First-principles data

t-phase Hf0.5Zr0.5O2 (space group P42/nmc) with 6.25 cation% Ti, epitaxial constraint: polar phase (001), biaxial strain +1%, orientation of lowest energy for this phase, 1 SQS, Hf15Zr15Ti2O64 by r2SCAN+rVV10 (remark: the tetragonal cell is distorted, and is tetragonal only on average) => mean Born effective charge of Ti 5.13 e, mean Born effective charge of Hf 5.26 e, mean Born effective charge of Zr 5.33 e, mean Born effective charge of O -2.64 e
InMe3 adsorbed on hydroxylated wurtzite ZnO(0001), with 5.6 bridging OH per nm², non-dissociative adsorption, θ = 0.92 nm⁻² by r2SCAN+rVV10 (remark: not checked against measurements; the slab has an unscreened polarization field; at best metastable, as a reacted form is lower in r2SCAN+rVV10; a bond of the surface opens) => adsorption energy (negative if bound) -1.52 eV
CH3OH on Al-terminated Al3Ti(110) by rev-vdW-DF2 => shortest bond from adsorbate O to surface Al 2.05 Å, longest C-H bond length within the adsorbate 1.10 Å, C-O bond length within the adsorbate 1.46 Å, O-H bond length within the adsorbate 0.99 Å
TiO2:Mg (rutile, 1 Mg_Ti + 1 V_O in 8 f.u.), lowest-energy site configuration examined, film of (110) orientation biaxially strained to +2%, P1 space group, axes as in ideal rutile with b ≥ a by PBEsol on r2SCAN+rVV10 geometries (remark: not checked against measurements; for one orientation of the dopants) => mean Born effective charge of O along a -2.59 e, mean Born effective charge of O along b -2.70 e, mean Born effective charge of O along c -3.07 e
4H-SiC, Si-site Mg, 4H polytype, charge -1, spin 1/2, on the quasi-cubic site of Si, about Cs symmetry, nucleus: Si with 4 C at 1.85 to 1.89 Å, 1.85 Å from the atom with the most spin, mean of 2 alike by PBEsol on HSE06 geometries (remark: a mean over unlike nuclei or directions) => net spin on the atom (in its Voronoi cell) 0.007 electrons
zinc blende CdS in #216, Ru interstitial defect, under the most favourable growth conditions for the dopant, Δμ_Ru = 0 eV relative to the elemental phase by r2SCAN with HSE06 band edges (remark: a lower state may be missing; not checked against measurements) => formation energy with Fermi level at valence band top (charge +2) 0.92 eV, formation energy with Fermi level at valence band top (charge +1) 1.91 eV, formation energy with Fermi level at valence band top (charge 0) 3.79 eV, formation energy with Fermi level in mid gap 2.96 eV
V_O in a-In-Ga-Zn-O (In:Ga:Zn = 1:4:1), site average by DD-PBE0 + transition-state theory with r2SCAN prefactors (remark: a learned potential made the glass; not checked against measurements) => log10 of the lowest-barrier hop's rate per second (charge +2, the vacancy moves, at 100 °C) 2.9, log10 of the lowest-barrier hop's rate per second (charge +2, the vacancy moves, at 250 °C) 5.9, log10 of the lowest-barrier hop's rate per second (charge +2, the vacancy moves, at 400 °C) 7.6
WO3 in #14, W-site Zr by DD-RSH-CAM (remark: less sure for a partly filled d or f shell) => transition level above valence band (+2/+1) 1.38 eV, transition level below conduction band (+2/+1) 2.51 eV